Calculated properties

- K4GeBr6 [P4/mnc, no. 128]: r2SCAN+rVV10 effective mass of electrons 3.30 m₀